DFT results

BaSr6Mg6 (Immm)
functional: r2SCAN
intraband plasma frequency: 2.84 eV
vF,rms: 3.47 ×10⁵ m/s
ρλ: 23.2 ×10⁻¹⁶ Ω m²
minimum plasma frequency: 2.69 eV
Drude plasma energy (maximum over directions): 2.97 eV
product of resistivity and electron mean free path along the most favourable axis: 20.9 ×10⁻¹⁶ Ω m²

orthorhombic Ge1 La12 Si5 (Immm, no. 71)
functional: r2SCAN
intraband plasma frequency: 1.25 eV
vF,rms: 1.59 ×10⁵ m/s
ρλ: 55.3 ×10⁻¹⁶ Ω m²
minimum plasma frequency: 1.19 eV
Drude plasma energy (maximum over directions): 1.29 eV
product of resistivity and electron mean free path along the most favourable axis: 50.8 ×10⁻¹⁶ Ω m²

HfTiNb (C2/m)
functional: r2SCAN
intraband plasma frequency: 3.47 eV
vF,rms: 2.92 ×10⁵ m/s
ρλ: 12.8 ×10⁻¹⁶ Ω m²
minimum plasma frequency: 3.12 eV
Drude plasma energy (maximum over directions): 3.96 eV
product of resistivity and electron mean free path along the most favourable axis: 10.4 ×10⁻¹⁶ Ω m²

NpFeC2 (Amm2)
functional: r2SCAN
intraband plasma frequency: 1.63 eV
vF,rms: 1.43 ×10⁵ m/s
ρλ: 28.9 ×10⁻¹⁶ Ω m²
minimum plasma frequency: 1.35 eV
Drude plasma energy (maximum over directions): 1.94 eV
product of resistivity and electron mean free path along the most favourable axis: 20.8 ×10⁻¹⁶ Ω m²

monoclinic Sc8NiCu2 intermetallic (C2/m, no. 12)
functional: r2SCAN
intraband plasma frequency: 1.34 eV
vF,rms: 1.59 ×10⁵ m/s
ρλ: 47.7 ×10⁻¹⁶ Ω m²
minimum plasma frequency: 1.16 eV
Drude plasma energy (maximum over directions): 1.42 eV
product of resistivity and electron mean free path along the most favourable axis: 40.9 ×10⁻¹⁶ Ω m²

monoclinic La8Rh3Pt2 intermetallic (C2/m, no. 12)
functional: r2SCAN
intraband plasma frequency: 1.98 eV
vF,rms: 2.50 ×10⁵ m/s
ρλ: 34.3 ×10⁻¹⁶ Ω m²
minimum plasma frequency: 1.74 eV
Drude plasma energy (maximum over directions): 2.21 eV
product of resistivity and electron mean free path along the most favourable axis: 28.7 ×10⁻¹⁶ Ω m²

PdPt3Sb2 (C2/m)
functional: r2SCAN
intraband plasma frequency: 3.64 eV
vF,rms: 5.33 ×10⁵ m/s
ρλ: 21.4 ×10⁻¹⁶ Ω m²
minimum plasma frequency: 2.72 eV
Drude plasma energy (maximum over directions): 4.59 eV
product of resistivity and electron mean free path along the most favourable axis: 13.8 ×10⁻¹⁶ Ω m²

LaMgPd6 (P4/mmm)
functional: r2SCAN
intraband plasma frequency: 3.85 eV
vF,rms: 3.66 ×10⁵ m/s
ρλ: 14.7 ×10⁻¹⁶ Ω m²
minimum plasma frequency: 3.68 eV
Drude plasma energy (maximum over directions): 3.94 eV
product of resistivity and electron mean free path along the most favourable axis: 14.5 ×10⁻¹⁶ Ω m²

monoclinic PmTbIn2Te4 (promethium terbium indium telluride) (P2/m, no. 10)
functional: r2SCAN+rVV10
intraband plasma frequency: 0.42 eV
vF,rms: 3.01 ×10⁵ m/s
minimum plasma frequency: 0.42 eV
Drude plasma energy (maximum over directions): 0.43 eV
product of resistivity and electron mean free path along the most favourable axis: 876 ×10⁻¹⁶ Ω m²

orthorhombic Ca8InGa2 intermetallic (Immm, no. 71)
functional: r2SCAN
intraband plasma frequency: 1.75 eV
vF,rms: 3.51 ×10⁵ m/s
ρλ: 60.2 ×10⁻¹⁶ Ω m²
minimum plasma frequency: 1.48 eV
Drude plasma energy (maximum over directions): 2.04 eV
product of resistivity and electron mean free path along the most favourable axis: 40.4 ×10⁻¹⁶ Ω m²

tetragonal BaLa2Zn intermetallic (P4/mmm, no. 123)
functional: r2SCAN
intraband plasma frequency: 1.98 eV
vF,rms: 2.56 ×10⁵ m/s
ρλ: 35.9 ×10⁻¹⁶ Ω m²
minimum plasma frequency: 1.54 eV
Drude plasma energy (maximum over directions): 2.17 eV
product of resistivity and electron mean free path along the most favourable axis: 32.0 ×10⁻¹⁶ Ω m²

Y4PdGa (C2/c)
functional: r2SCAN
intraband plasma frequency: 2.12 eV
vF,rms: 2.24 ×10⁵ m/s
ρλ: 27.4 ×10⁻¹⁶ Ω m²
minimum plasma frequency: 1.60 eV
Drude plasma energy (maximum over directions): 2.89 eV
product of resistivity and electron mean free path along the most favourable axis: 16.3 ×10⁻¹⁶ Ω m²

Mg3Ag4Ga (I4/mmm)
functional: r2SCAN
intraband plasma frequency: 6.64 eV
vF,rms: 11.8 ×10⁵ m/s
ρλ: 13.7 ×10⁻¹⁶ Ω m²
minimum plasma frequency: 5.05 eV
Drude plasma energy (maximum over directions): 7.31 eV
product of resistivity and electron mean free path along the most favourable axis: 11.5 ×10⁻¹⁶ Ω m²

monoclinic Ba3Ga2Ge4 (barium gallium germanide) (C2/m, no. 12)
functional: r2SCAN
intraband plasma frequency: 2.93 eV
vF,rms: 4.34 ×10⁵ m/s
ρλ: 26.3 ×10⁻¹⁶ Ω m²
minimum plasma frequency: 2.51 eV
Drude plasma energy (maximum over directions): 3.33 eV
product of resistivity and electron mean free path along the most favourable axis: 21.0 ×10⁻¹⁶ Ω m²

tetragonal Cr2RuPt9 intermetallic (P4/mmm, no. 123)
functional: r2SCAN
intraband plasma frequency: 4.34 eV
vF,rms: 2.95 ×10⁵ m/s
ρλ: 9.00 ×10⁻¹⁶ Ω m²
minimum plasma frequency: 3.49 eV
Drude plasma energy (maximum over directions): 4.70 eV
product of resistivity and electron mean free path along the most favourable axis: 7.90 ×10⁻¹⁶ Ω m²

orthorhombic VCoNiRh intermetallic (Pmmm, no. 47)
functional: r2SCAN
intraband plasma frequency: 4.00 eV
vF,rms: 4.13 ×10⁵ m/s
ρλ: 14.1 ×10⁻¹⁶ Ω m²
minimum plasma frequency: 3.88 eV
Drude plasma energy (maximum over directions): 4.12 eV
product of resistivity and electron mean free path along the most favourable axis: 13.2 ×10⁻¹⁶ Ω m²

monoclinic Ca8IrGa2 intermetallic (C2/m, no. 12)
functional: r2SCAN
intraband plasma frequency: 1.94 eV
vF,rms: 2.39 ×10⁵ m/s
ρλ: 33.7 ×10⁻¹⁶ Ω m²
minimum plasma frequency: 1.86 eV
Drude plasma energy (maximum over directions): 2.06 eV
product of resistivity and electron mean free path along the most favourable axis: 30.3 ×10⁻¹⁶ Ω m²

tetragonal Mg2IrAg2 intermetallic (I4/mmm, no. 139)
functional: r2SCAN
intraband plasma frequency: 6.16 eV
vF,rms: 9.32 ×10⁵ m/s
ρλ: 12.5 ×10⁻¹⁶ Ω m²
minimum plasma frequency: 5.94 eV
Drude plasma energy (maximum over directions): 6.58 eV
product of resistivity and electron mean free path along the most favourable axis: 11.6 ×10⁻¹⁶ Ω m²

tetragonal Zr10MoBi5 intermetallic (I422, no. 97)
functional: r2SCAN
intraband plasma frequency: 2.20 eV
vF,rms: 2.25 ×10⁵ m/s
ρλ: 25.5 ×10⁻¹⁶ Ω m²
minimum plasma frequency: 1.48 eV
Drude plasma energy (maximum over directions): 3.19 eV
product of resistivity and electron mean free path along the most favourable axis: 12.9 ×10⁻¹⁶ Ω m²

cubic Co4InS8 (cobalt indium sulfide) (F-43m, no. 216)
functional: r2SCAN
intraband plasma frequency: 1.05 eV
vF,rms: 0.91 ×10⁵ m/s
ρλ: 45.0 ×10⁻¹⁶ Ω m²
transport spin polarisation: -87 %

CaYCuZn (P4mm)
functional: r2SCAN
intraband plasma frequency: 3.98 eV
vF,rms: 4.80 ×10⁵ m/s
ρλ: 15.9 ×10⁻¹⁶ Ω m²
minimum plasma frequency: 3.10 eV
Drude plasma energy (maximum over directions): 4.36 eV
product of resistivity and electron mean free path along the most favourable axis: 14.0 ×10⁻¹⁶ Ω m²

orthorhombic Cu5Zn intermetallic (Amm2, no. 38)
functional: r2SCAN
intraband plasma frequency: 8.01 eV
vF,rms: 10.1 ×10⁵ m/s
ρλ: 8.06 ×10⁻¹⁶ Ω m²
minimum plasma frequency: 7.60 eV
Drude plasma energy (maximum over directions): 8.57 eV
product of resistivity and electron mean free path along the most favourable axis: 7.48 ×10⁻¹⁶ Ω m²

La2Pt2Cu (Immm)
functional: r2SCAN
intraband plasma frequency: 3.81 eV
vF,rms: 4.10 ×10⁵ m/s
ρλ: 15.2 ×10⁻¹⁶ Ω m²
minimum plasma frequency: 3.33 eV
Drude plasma energy (maximum over directions): 4.52 eV
product of resistivity and electron mean free path along the most favourable axis: 10.8 ×10⁻¹⁶ Ω m²

tetragonal As5 Ba8 Te1 (I-4, no. 82)
functional: r2SCAN+rVV10
intraband plasma frequency: 1.19 eV
vF,rms: 1.43 ×10⁵ m/s
ρλ: 59.0 ×10⁻¹⁶ Ω m²
minimum plasma frequency: 1.15 eV
Drude plasma energy (maximum over directions): 1.25 eV
product of resistivity and electron mean free path along the most favourable axis: 50.4 ×10⁻¹⁶ Ω m²